| Crystal | Symmetry | System | Theory | Remark | Result |
|---|---|---|---|---|---|
| TaSnSe2 (tantalum tin selenide) | #187 | Sb-for-Sn substitution, 1 in 9 | r2SCAN | - | lattice constant a 3.440 Å; lattice constant c 9.238 Å; mean distance from the doped site to its 2 nearest neighbours 2.951 Å; change in volume per atom 0.209 % |
| Hf5ZrC3O2 | P1 | - | PBEsol | - | formation energy -1.6 eV/atom |
| Zr2Pt12CuAg intermetallic | #139 | - | mBEEF | - | density of states within about 0.4 eV of the Fermi level 0.776 states/eV per atom |
| Pb4SnSe4Te | Cm | (010) surface, 4.3 Å film | HSE06 | - | mean distance to the nearest neighbour 2.822 Å; distance between the film's outermost nuclei 2.231 Å; shortest distance between two atoms 2.726 Å |
| ScCuOS (1 0 0) surface | #129 | 10.8 Å film | HSE06 | doubtful: the cells may differ in a second way, such as a distortion that only some of them made, so their differences needn't come from the stated change | computed band gap 2.7 eV |
| ordered Sr0.5Ca0.5N2 | #5 | Ba-for-Sr substitution, 1 in 4 | r2SCAN-L | - | density of states within about 0.4 eV of the Fermi level 0.471 states/eV per atom |
| NbW2Mo4 intermetallic | #69 | (1 1 0) facet, 6.4 Å film | LDA | doubtful: it includes the strain energy of another functional's geometry | surface energy 3.8 J/m2 |
| Mg2Co3Ga | P63/mmc | (10-10) surface, 8.4 Å film | HSE06 | doubtful | work function 3.5 eV |
| CaYAgAl intermetallic | #216 | (1 1 0) facet, 10.2 Å film | HSE06 | - | work function 3.3 eV |
| NbMo2S5Se | #8 | 2D slab, 1 layer | r2SCAN+D3(BJ) | - | cleavage energy 0.5 J/m2 |
| In2SSe2 | - | As-for-Se substitution (site 1 of 2) in a sheet, 1 in 8 | LDA | doubtful | electron affinity 5.7 eV |
| HgCoC4N4S4 | #82 | - | r2SCAN | - | largest spin moment on one atom 2.488 μB |
| HfTi2Ga2 intermetallic | #127 | (1 0 0) facet, 3.6 Å film | r2SCAN | - | density of states within about 0.2 eV of the Fermi level 1.334 states/eV per atom |
| Mn2ZrGe2 (manganese zirconium germanide) | #139 | - | HSE06 | - | density of states within about 0.2 eV of the Fermi level 0.467 states/eV per atom; spin polarisation near the Fermi level -51.56 %; largest spin moment on one atom 3.669 μB |
| TiV2Mn intermetallic | #71 | neutral Ti antisite on the vanadium site, 36-atom cell | HISS | - | density of states within about 0.4 eV of the Fermi level 0.682 states/eV per atom |
| MgZr4InC2 (magnesium zirconium indium carbide) | #187 | neutral Mg antisite on the Zr site (site 2 of 2), 32-atom cell | HSE06 | - | density of states within about 0.4 eV of the Fermi level 0.401 states/eV per atom |